{"formula": "O-modified Cu(111) (1.5 O nm⁻² added to the bare surface)", "case": "recoil ejection of CuO from the surface, CuO kicked as a unit along the outward surface normal, shared ligands included, bound by 9 Cu-Cu and 2 O-Cu bonds, Cu 1.09 Å below the topmost atom, 0.66 nm² supercell, T = 0 K, one 7.744 eV recoil trajectory", "xc": "r2SCAN molecular dynamics", "greatest force pulling the CuO back [eV/Å]": 3.53, "rise of the CuO at the greatest force [Å]": 1.49, "angle of its flight from the normal (as the CuO comes clear) [degrees]": 48, "kinetic energy of its lateral motion (as the CuO comes clear) [eV]": 0.21, "kinetic energy of its rotation and vibration (as the CuO comes clear) [eV]": 0.41, "kinetic energy of the slab (as the CuO comes clear) [eV]": 0.34}